Within LC-ωPBE-D3(BJ)/SMD//B3LYP-D4, aqueous-phase scission of the germanium–silicon bond in GeH(SiH3)F-SiH3 (a molecular model for SiGe) by the OH⁻ ion (microsolvated by 3 extra waters, 1 mol/L etchant, associative route) (remark: this method missed its lab check; no saddle was found, so a constrained structure stands in for it) is found to have a Gibbs energy of the second transition state relative to the separated reactants (Ge-O forms and Ge-Si breaks, 25 °C) of 165.7 kJ/mol.

Within r2SCAN+rVV10//rev-vdW-DF2, CHNCHC* dissociation to CCHNC* + H* on the CoSi(100) surface exposing both Co and Si (remark: not checked against measurements; the slab's lower magnetic state isn't used) is found to have a reaction energy for separately adsorbed reactants and products of 0.61 eV.

Within DFT (r2SCAN), a Ga atom (bonded to 5 O; 3.25 Å from the defect) at interstitial H (charge -1; as H on metal; nearest metals Ga at 1.6 Å, In at 1.9 Å, Ga at 2.7 Å, Zn at 3.1 Å and Ga at 3.2 Å) in a-In–Ga–Zn–O with cation ratio In:Ga:Zn = 2:2:1 (remark: such values missed their lab check; a learned potential made the glass; usually not the lowest form at this charge) is found to have a C_Q (e²qQ/h) of ⁷¹Ga of -10.3 MHz and an EFG asymmetry parameter η of 0.17.

acid hydrolysis of the Zr–N bond by aqueous H3O⁺ in the Zr(OH)3-NHZr(OH)3 cluster model of an oxidized zirconium nitride surface (3 extra explicit H2O, [etchant] = 1 M, hydrolysis pathway) was studied in ωB97M-V/C-PCM//B3LYP-D4 (remark: this method missed its lab check; rough, as its top isn't a saddle; the metal has fewer neighbors than in many solids, so may react far more easily than its film; the metal may hold too few waters; ωB97M-V's barriers on metals are below measured ones; forms with a further bridge, which can be much lower, were left out), where its Gibbs free energy barrier at 25 °C (largest rise from the reactants or any preceding minimum) equals 63.3 kJ/mol and its log10 of the Eyring rate constant per bond (s⁻¹) at 25 °C and 1 M etchant equals 1.7.

Within ωB97M-V//ωB97X-D3(BJ), the gas-phase dissociation In(O)H⁻ → InO⁻ + H (remark: not checked against measurements) is found to have a D(0 K) of 1.22 eV.

An O atom (neighbours Ga at 1.85 Å (which has 4 O), Ga at 1.94 Å (4 O), Ga at 1.98 Å (5 O); 3.49 Å from the defect) at an O vacancy (charge +1; the missing O was bonded to 3 Ga; nearest metals Ga at 1.9 Å, Ga at 2.3 Å, Ga at 2.9 Å, Ga at 3.2 Å and Ga at 3.5 Å) in Ga2O3 with an amorphous structure was studied in HSE06 on r2SCAN geometries (remark: a learned potential made the glass; this form is never the stable one in HSE06), where its s-channel spin population in the atom's projector augmented-wave sphere equals 0.006 electrons and its p-projected spin density integrated over the atomic PAW sphere equals 0.045 electrons.

cyclo[CH(Si)CHCHCHCH](ads) on Ti5Si3(0001), Si/Ti-terminated was studied in optB88-vdW//rev-vdW-DF2 (remark: the same calculation in rev-vdW-DF2 missed its lab check; the program warned about an electronic state; some starts fell apart, so it may be short-lived), where its formation energy E_f with respect to gaseous SiH4, CH4 and H2 equals 4.63 eV.

Within r2SCAN+rVV10//rev-vdW-DF2, the reaction CHCHCHCHCHCHCHCH* → CHCHCHCHCHCHCCH* + H* on Cu(111) (remark: the same calculation in rev-vdW-DF2 missed its lab check) is found to have an energy barrier for the surface reaction from the adsorbed initial state of 1.55 eV.